First-principles data

When Zn₄OS₃ [P-43m, #215] is calculated with r2SCAN, the crystallographic density Dx is 4.47 g cm⁻³, the signed distance to the hull of all other phases (positive above) is 79 meV/atom and the E_coh is 3.27 eV/atom.
We ran r2SCAN on Sc₄GeTe₄ [I4/m, #87] and found that its atomic volume is 27.3 Å^3/atom.
We ran r2SCAN on Ga₂Ni₆Ho₃ [Im-3m, #229] and found that its formation enthalpy is -0.57 eV/atom.
We ran r²SCAN+U on Ni34Ti3O40 [I4/mmm] (remark: without scattering by spins) and found that its average lattice thermal conductivity of the isotopically pure crystal at 300 K (BTE, r2SCAN+U) is 15.70 W m-1 K-1.
We ran r²SCAN+U on FeCu₈Y₃Sr₆O₂₂ [P2/m, #10] and found that its K0 is 141 GPa.
We ran r2SCAN on MgAg₂SiSe₄ [I-4, #82] (temperature: 300) and found that its phonon thermal conductivity κph in the direction where it is highest, from the Boltzmann equation with r2SCAN at 300 K is 0.54 W m-1 K-1, its lattice contribution to the thermal conductivity at 300 K (directional average, single isotope per element, r2SCAN + BTE) is 0.52 W m-1 K-1, its Γ_4ph/Γ_total of heat-carrying phonons at 300 K (r2SCAN, BTE) is 35.0 %, its mean free path above which phonons carry half of the heat at 300 K (Boltzmann transport, r²SCAN) is 4.9 nm, its κ_lat along the a axis at 300 K from the phonon Boltzmann equation in r2SCAN is 0.54 W m-1 K-1 and its lattice thermal conductivity along the b axis at 300 K (BTE, r2SCAN) is 0.54 W m-1 K-1.
We ran r2SCAN on RuNb₄ [R-3m, #166] and found that its lowest principal value of ρe-ph at 300 K from the r2SCAN functional is 9.19 uOhm cm, its resistivity ratio of the least conductive to the most conductive direction at the r2SCAN level is 1.21, its r2SCAN electron-phonon resistivity at 77 K in the Ziman approximation is 1.24 uOhm cm, its temperature coefficient of the phonon-limited resistivity at 300 K in r2SCAN is 0.373 % per K, its r2SCAN Drude scattering time τ at 300 K is 14.6 fs and its Drude plasma frequency calculated with r2SCAN is 5.87 eV.
When Ni₂BaF₆ [Pnma, #62] (temperature: 300, grain: 20) is calculated with Boltzmann equation in r²SCAN+U (remark: without scattering by spins), the orientation-averaged phonon thermal conductivity at T = 300 K from r²SCAN+U Boltzmann transport calculations is 2.71 W m-1 K-1, the lattice thermal conductivity along the least conductive direction at 300 K (BTE, r2SCAN+U) is 2.23 W m-1 K-1, the κL,max/κL,min at 300 K from the r²SCAN+U phonon BTE is 1.45 and the average κ_lat (r2SCAN+U, 300 K, grain size 20 nm) is 1.5 W m-1 K-1.
We ran r²SCANh on GaZn₂AgSe₄ [I-42m, #121] and found that its calculated smallest valence-to-conduction band separation at the same k-point is 1.88 eV, its calculated energy gap including spin-orbit interaction is 1.80 eV, its crystallographic density Dx is 5.47 g cm⁻³ and its signed distance to the hull of all other phases (positive above) is 9 meV/atom.
When Nd₂NCl [P6₃/mmc, #194] is calculated with r2SCAN, the crystallographic density Dx is 6.82 g cm⁻³, the signed distance to the hull of all other phases (positive above) is -33 meV/atom and the electronic DOS g(EF) is 0.20 per eV per atom.
We ran r²SCAN+rVV10 on sulvanite Cu3NbTe4 [P-43m] and found that its ε(0) is 9.8.
When α-AlCaF₅ is calculated with r²SCAN+rVV10, the formation enthalpy is -4.06 eV/atom.
When Co₂Tb₃Ge₃ [Cmcm, #63] is calculated with r2SCAN, the lowest mode Grüneisen parameter among Γ-point phonons above 50 cm⁻¹ is 0.81, the mode Grüneisen parameter γi for the highest zone-centre optical mode is 1.29, the pressure coefficient of the highest zone-center phonon frequency is 3.47 cm⁻¹ per GPa, the frequency of the highest optical mode at q = 0 neglecting LO–TO splitting is 263 1/cm, the pressure coefficient of the highest-frequency Raman mode is 3.47 cm⁻¹ per GPa and the bulk modulus B under hydrostatic conditions is 98 GPa.
We ran r2SCAN on W₁₃Ti₃ (11-23) [R-3m, #166] and found that its γ_surf is 3.47 J/m².
We ran r2SCAN on Tm2Ta3Ge4 [P21/c] (remark: 4f moments left out) and found that its net spin moment is 0.00 Bohr magnetons per atom.
When Mo₂Mn₂NaO₁₀H₃ [C2/m, #12] is calculated with r²SCAN+U, the maximum on-site magnetic moment is 4.23 Bohr magnetons, the saturation magnetic polarisation Js is 0.00 T and the energy by which FM order is favored over the best competing order is -6 meV per magnetic atom.
We ran an optimally tuned hybrid with spin-orbit coupling on ordered Mg₀.₇₅Hg₀.₂₅Se [P-43m, #215] and found that its calculated VBM–CBM gap is 2.88 eV.
We ran r2SCAN on Al₂Ti₃O (310) [P4₁32, #213] and found that its work function Φ is 4.04 eV.
We ran r²SCAN, with HSE06's ε∞ on VMgO₃ [Cmcm, #63] and found that its highest zone-centre phonon wavenumber with the longitudinal-optical (LO) correction is 1086 1/cm.
When BeCu₂GeSe₄ (110) [I-4, #82] is calculated with r2SCAN, the γ_surf is 0.52 J/m².
When GeV₃O₉ [Cc, #9] is calculated with Boltzmann equation in the hybrid HSE06, the κC/(κP + κC) at 300 K (phonon BTE, HSE06) is 39.36 % and the mean relative phonon linewidth at 300 K (HSE06) is 4.3 %.
When MoLuO₄ [P2/c, #13] is calculated with r2SCAN (remark: without LO-TO splitting), the highest-frequency Γ mode without LO–TO splitting is 809 1/cm.
We ran HSE06+D3 on La₅O₂NS₄ [P2₁/m, #11] and found that its atomic volume is 22.9 Å^3/atom.
We ran r2SCAN on Bi₂Pd₃S₂ (100) [I2₁3, #199] and found that its γ_surf is 0.64 J/m².